DFT results

When a C atom (bonded to O and Co; C-O 1.14 Å, C-Co 1.80 Å; one of 2 alike) of intact adsorbed Co(CO)3(NO) on CoSi₂(111) without adsorbates, its outer trilayer consisting of one Co plane between two Si planes (0.91 nm⁻² coverage) is calculated with r2SCAN ΔSCF on r2SCAN+rVV10 geometries (remark: not checked against measurements; at best metastable, as a reacted form is lower), the core-level C 1s binding-energy shift (relative to C bonded to O and Co in gaseous Co(CO)3(NO), after adding the adsorbate-free surface's work function) is -2.30 eV, the initial-state part of the C 1s shift (relative to C bonded to O and Co in gaseous Co(CO)3(NO), after adding the adsorbate-free surface's work function) is 0.24 eV and the final-state (screening) part of the C 1s shift (relative to C bonded to O and Co in gaseous Co(CO)3(NO), after adding the adsorbate-free surface's work function) is -2.54 eV.
When a C atom (in C5H8O2; bonded to 3 H and C; one of 2 alike) of reacted acetylacetone (enol) (inserted into a surface Ge-Si bond) on Si₀.₅Ge₀.₅(100) with Si–OH and Ge–H on every dimer, alternating sides along the dimer row (0.82 nm⁻² coverage) is calculated with r2SCAN ΔSCF on r2SCAN+rVV10 geometries (remark: not checked against measurements; one random arrangement of the alloy; other products may be lower), the core-level C 1s binding-energy shift (relative to C bonded to 3 H and C in gaseous Hacac, 1.50 Å from its heavy neighbour) is -2.02 eV, the initial-state part of the C 1s shift (relative to C bonded to 3 H and C in gaseous Hacac, 1.50 Å from its heavy neighbour) is -0.16 eV and the final-state (screening) part of the C 1s shift (relative to C bonded to 3 H and C in gaseous Hacac, 1.50 Å from its heavy neighbour) is -1.86 eV.
When a C atom (bonded to 3 H and Zn) of intact adsorbed ZnMe2 on bare a-InGaZnO₄ (0.86 nm⁻² coverage) is calculated with HSE06 ΔSCF on r2SCAN+rVV10 geometries (remark: not checked against measurements; one small patch, and a learned potential made the glass; at best metastable, as a reacted form is lower), the core-level C 1s binding-energy shift (relative to C bonded to 3 H and Zn in gaseous ZnMe2) is -0.41 eV.
We ran RPBE ΔSCF on r2SCAN+rVV10 geometries on a C atom (bonded to 3 H and Al) of intact adsorbed AlMe2Cl on pristine NiSi(010) in the Pnma setting with b as the smallest lattice parameter (0.89 nm⁻² coverage) (remark: not checked against measurements; the thin slab distorts; the surface is metastable, as it has a lower form; at best metastable, as a reacted form is lower) and found that its core-level C 1s binding-energy shift (relative to C bonded to 3 H and Al in gaseous AlMe2Cl, after adding the adsorbate-free surface's work function) is -1.70 eV.